Simulation summary

## CoHf$_2$RuSi$_4$Zr$_2$ (Cm)
HSE06 results
remark: doubtful: it includes the strain energy of another functional's geometry
energy of formation: -0.93 eV/atom

## L12 Tl$_3$Y, (111) facet, 10.8 Å thick film
LDA results
remark: doubtful
density of states within about 0.2 eV of the Fermi level: 0.666 states/eV per atom

## CN$_2$NbTi$_2$ (I4mm), (100) facet, 6.1 Å thick film
BLYP results
remark: doubtful: it includes the strain energy of another functional's geometry
surface energy: 2.45 J/m2

## vanadium sulfide V$_3$S$_4$ (C2/m), (010) facet, 6.4 Å thick film
r²SCAN results
remark: not the ground state; doubtful: the cells may differ in a second way, such as a distortion that only some of them made, so their differences needn't come from the stated change
surface energy: 0.79 J/m2

## PdPtSeTe$_3$, neutral Te vacancy (V$_\text{Te}$) (site 1 of 3) in a sheet, 24-atom supercell
r2SCAN+rVV10 results
remark: doubtful
work function: 5.51 eV

## ordered Ba$_2$Zn$_{0.5}$Hg$_{0.5}$As$_{0.5}$P$_{1.5}$ (P1)
N12 results
remark: doubtful: it includes the strain energy of another functional's geometry
energy of formation: -0.75 eV/atom

## magnesium cadmium sulfide MgCd$_2$S$_3$ (Cm), neutral Cd vacancy (V$_\text{Cd}$) (site 4 of 4), 36-atom supercell, referenced to the pure elements
PBEsol results
remark: doubtful
defect formation energy: 4.32 eV

## marcasite-type N$_2$Ru, (100) facet, 4.1 Å thick film
PBEsol results
surface energy: 2.57 J/m2

## Se$_4$Te$_2$Zr$_3$, S atom occupying a Te lattice site (S$_\text{Te}$) in a sheet, x_S = 16.7%
r²SCAN results
electron affinity: 5.01 eV

## α-O$_3$W (P4/ncc), Cd atom occupying a W lattice site (Cd$_\text{W}$), on 1 of 8 sublattice sites
LDA results
net spin moment of the cell: 0.043 μB
largest spin moment on one atom: 0.007 μB

## Hf3TiBi2P2 (P3m1)
r²SCAN results
energy of formation: -0.90 eV/atom

## NbMnFeAl (F-43m), (110) surface, 4.2 Å film
PBEsol results
surface energy: 2.47 J/m2

## barium platinum palladium bromide Ba$_4$PtPdBr$_2$ (P2/m), neutral Pd vacancy (V$_\text{Pd}$), 32-atom supercell
r²SCAN results
density of states within about 0.4 eV of the Fermi level: 0.559 states/eV per atom

## CoGeLaN (P4/nmm), (100) facet, 7.6 Å thick film
r²SCAN results
mean distance to the nearest neighbour: 2.133 Å
distance between the film's outermost nuclei: 6.198 Å
shortest distance between two atoms: 1.942 Å

## copper gold oxide CuAuO$_2$ (P6$_3$/mmc)
MACE-MPA-0 (machine-learned potential) results
energy of formation: -0.45 eV/atom

## strontium yttrium rhodium antimonide Sr$_2$YRh$_4$Sb$_3$ (P-4m2), neutral Sr-on-Rh antisite defect (Sr$_\text{Rh}$) (site 3 of 3), 30-atom supercell, referenced to the pure elements
PBEsol results
defect formation energy: 2.72 eV

## yttrium copper sulfide YCuS$_2$ (P2$_1$2$_1$2$_1$), P atom occupying a S lattice site (P$_\text{S}$) (site 1 of 2), on 1 of 16 sublattice sites
HSE06 results
theoretical widest gap near the Fermi level: 1.623 eV
theoretical gap between filled and empty levels: 0.000 eV

## molybdenum oxide MoO$_2$, slab cut parallel to the (111) plane, thickness ~8 Å, S replacing the outermost O atoms
r²SCAN results
remark: doubtful: the cell isn't fully relaxed
net moment: 0.67 μB/atom

## Pd-In compound PdIn$_2$ (Fm-3m)
r2SCAN+D3(BJ) results
energy of formation: -0.48 eV/atom

## GeS$_2$ (Pc)
WC results
theoretical widest gap near the Fermi level: 2.364 eV
theoretical gap between filled and empty levels: 2.364 eV
experimental value: GeS2 (phase not stated): band gap 3.4 eV

## Ta-Nb-Mn compound Ta$_2$Nb$_2$Mn (I4/mmm), (101) facet, 12.4 Å thick film
PBEsol results
density of states within about 0.2 eV of the Fermi level: 0.914 states/eV per atom

## BaScAu (P4/nmm)
HSE03+SOC results
density of states within about 0.2 eV of the Fermi level: 1.120 states/eV per atom

## Cs2AgCoI2Cl4 (C2/m)
PBEsol results
remark: doubtful
hole mass (harmonic mean over directions): 4.657 m_e

## MoSi2-type PdTi$_2$ (I4/mmm)
SOGGA11 results
density of states within about 0.4 eV of the Fermi level: 0.774 states/eV per atom

## GeMn$_4$S$_8$ (F-43m), (001) facet, 13.9 Å thick film
HSE06 results
work function: 5.36 eV

## gallium aluminum arsenide GaAl$_2$As$_3$ (P3m1), (11-20) facet, 6.0 Å thick film
r²SCAN results
surface energy: 0.87 J/m2

## KNaTeBr6 (P312), (11-20) surface, 14.7 Å film
r²SCAN results
theoretical band gap: 1.45 eV

## Ag-Pd-Al compound Ag$_5$PdAl$_9$ (R3)
r²SCAN results
energy of formation: -0.11 eV/atom

## ordered Cd$_{0.25}$Hg$_{0.25}$Zn$_{0.5}$Te (Cm), (010) facet, 11.1 Å thick film
r²SCAN results
theoretical smallest direct gap: 1.615 eV

## Ti3Ir2Si3 (Cmcm)
r²SCAN results
lattice constant a: 3.816 Å
lattice constant b: 10.03 Å
lattice constant c: 12.38 Å

## ordered Cd$_{0.5}$Zn$_{0.5}$SiP$_2$ (I-4), Au atom occupying a Cd lattice site (Au$_\text{Cd}$), on 1 of 5 sublattice sites
GAM results
substitution energy: 0.85 eV

## tantalum silicide Ta$_2$Si (Pnma), neutral Si vacancy (V$_\text{Si}$), 24-atom supercell
AM05 results
density of states within about 0.4 eV of the Fermi level: 0.450 states/eV per atom